1. ordered Zr0.5Ti0.5S3, nanosheet, +3% biaxial strain in its plane: HSE06 hybrid DFT (remark: doubtful) ionization energy 6.47 eV
2. Bi3SbS6, nanosheet: HSE06@PBE (remark: doubtful) ionization energy 6.48 eV
3. PbSe, sheet, +0.5% uniaxial strain in its plane, at right angles to a shortest lattice vector: r2SCAN meta-GGA ionization energy 4.61 eV
4. MoSTe, nanosheet, -2% uniaxial strain along a shortest lattice vector: HSE06@PBE (remark: doubtful) ionization energy 6.08 eV
5. GeBi2Te4, sheet, -1% uniaxial strain in its plane, at right angles to a shortest lattice vector: HSE06@PBE (remark: doubtful) ionization energy 4.82 eV
6. BiSb3Se6, sheet: r2SCAN+rVV10 ionization energy 5.79 eV
7. Sb2SeTe2, nanosheet, +1.5% biaxial strain in its plane: r2SCAN meta-GGA (remark: doubtful) ionization energy 5.72 eV
8. PtO2, sheet: HSE06 hybrid DFT ionization energy 8.35 eV
9. ordered Sb2Se2.5S0.5, nanosheet, +0.8% uniaxial strain in its plane, at right angles to a shortest lattice vector: DFT (PBEsol) ionization energy 5.69 eV
10. AgPb4O4Cl, nanosheet, -0.5% biaxial strain in its plane: HSE06 hybrid DFT ionization energy 6.36 eV
11. ZnCl2, nanosheet, -1% biaxial strain in its plane: PBE+D3(BJ) ionization energy 7.87 eV
12. In5GaTe6, nanosheet: DFT (PBEsol) ionization energy 5.42 eV